RbK2Cl3 in Immm; DFT-r2SCAN; formation energy -2.2 eV/atom
D011 nickel trialuminide, substitutional Pb on the Al site (3-fold site), 1-in-24 replacement; DFT (LDA) (remark: doubtful: it includes the strain energy of another functional's geometry); substitution energy E_sub 2.1 eV
ordered ZnS0.5Se0.5 in Cm; TPSSh; calculated maximum bandgap in the neighbourhood of the Fermi energy 2.507 eV; calculated energy gap between occupied and unoccupied states 2.507 eV
Co2Pt2NiAl in P4mm, (110) slab, t_film = 3.8 Å; HSE03; DOS near EF (about ±0.2 eV) 0.296 states/eV per atom; highest spin magnetic moment among all atomic sites 2.586 μB
ordered Hg0.2Zn0.8S in I-4, neutral H at an interstitial site, simulation box of 30 atoms; r²SCAN+D4; net spin magnetic moment per cell 1 μB; highest spin magnetic moment among all atomic sites 0.097 μB
In2BPAs2 in Imm2, neutral As-on-P antisite, 30-atom host supercell, chemical potentials taken from the elemental phases; DFT (LDA); formation energy 0.1 eV
Ga2Ge2O7 in C2/m, substitutional In on the Ge site, 1-in-6 replacement; DFT (LDA); net spin magnetic moment per cell 0.984 μB; highest spin magnetic moment among all atomic sites 0.103 μB
ScRhPt2 in C2/m; MACE-MPA-0 (machine-learned potential); bulk modulus 185 GPa